| Compound | Case | Functional | Remark | log₁₀ of the net reaction rate per surface site (s⁻¹) at 150 °C, side reactions ignored | log₁₀ of the net reaction rate per surface site (s⁻¹) at 250 °C, side reactions ignored | log₁₀ of the net reaction rate per surface site (s⁻¹) at 350 °C, side reactions ignored | log₁₀ of the net reaction rate per surface site (s⁻¹) at 450 °C, side reactions ignored |
|---|---|---|---|---|---|---|---|
| Ru(0001) (clean surface) | reaction C7H18NSi* + H2O → SiMe3(NEt2) + OH* at a full inhibitor layer of (diethylamino)trimethylsilane (bound by SiMe3(NEt2) → SiC7H18N* + ½ H2; 1.9 per nm²), surface cell area 1.57 nm², p = 10 Pa | transition-state theory on optB88-vdW//r2SCAN+rVV10 | r2SCAN+rVV10 missed its lab check on layers' densities and losses; includes a rearrangement of the surface; other bonds change too; the loss may only thin the layer | -5.6 | -4.3 | -3.4 | -2.7 |